Computed values

[transition-state theory on rev-vdW-DF2//r2SCAN+rVV10] fluorine-passivated Ge(100)-2×1 surface with one fluorine atom on each dimer atom, etch step (*Ge)2(*GeF)GeF + NH3(g) → (*Ge)2(*GeF)Ge(NH2) + HF(g) (NH3 replacing F), computational cell spanning 1.28 nm² in the surface plane (remark: r2SCAN+rVV10 missed its lab check on barriers; a lower path may exist; the products lie above the transition state): log₁₀[r(1 Torr, 600 °C)/s⁻¹] for reaction from the gas phase (r per free site) = 4.4, log10 k (k in s⁻¹, reaction from the adsorbed state, 25 °C) = 6.1, log10 k (k in s⁻¹, reaction from the adsorbed state, 250 °C) = 8.7, log10 k (k in s⁻¹, reaction from the adsorbed state, 600 °C) = 10.1
[transition-state theory on HSE06-D3(BJ)//r2SCAN+rVV10] (101)-oriented alpha-cristobalite SiO2 with a silanol number of 4.9 OH/nm2 (all single silanols), reaction O-H* + AlH3(NMe3) → O-AlH2(NMe3)* + H2 (first ligand exchange), calculated in a cell of 1.63 square nanometers (remark: r2SCAN+rVV10 missed its lab check on barriers): log10 of the pseudo-first-order rate constant (s⁻¹) for reaction of a free site with the gas at 1 Torr and 100 °C = 4.4, log10 of the pseudo-first-order rate constant (s⁻¹) for reaction of a free site with the gas at 1 Torr and 200 °C = 3.5, log10 of the pseudo-first-order rate constant (s⁻¹) for reaction of a free site with the gas at 1 Torr and 300 °C = 2.9, log10 of the pseudo-first-order rate constant (s⁻¹) for reaction of a free site with the gas at 1 Torr and 400 °C = 2.5, base-10 logarithm of the forward reaction rate constant (s⁻¹) from the adsorbed complex at 100 °C = 5.9, base-10 logarithm of the forward reaction rate constant (s⁻¹) from the adsorbed complex at 200 °C = 7.2